{"formula": "CaLaGdCu6", "sg": "P6_3/mmc, no. 194", "xc": "HSE06", "density of states within about 0.4 eV of the Fermi level [states/eV per atom]": 0.493, "spin polarisation near the Fermi level [%]": 4.72, "largest spin moment on one atom [μB]": 7.227}
{"formula": "HfZrTi2Cu4Si8", "sg": "I4mm, no. 107", "case": "[110], [001] shear strain component = +4.5%", "xc": "r2SCAN", "density of states within about 0.4 eV of the Fermi level [states/eV per atom]": 0.388, "energy relative to the unstrained cell [meV/atom]": 10.81, "shear stress [GPa]": 5.333}
{"formula": "Hf2Ti6SiGe3", "sg": "C2", "xc": "r2SCAN", "density of states within about 0.4 eV of the Fermi level [states/eV per atom]": 0.520}
{"formula": "Ta3NbW2C3", "sg": "P3m1, no. 156", "case": "P3m1 ordered phase, 25% dissimilar pairs", "xc": "PBEsol", "density of states within about 0.4 eV of the Fermi level [states/eV per atom]": 0.345, "energy relative to the P3m1 order with 0% unlike pairs [meV/atom]": -17.11}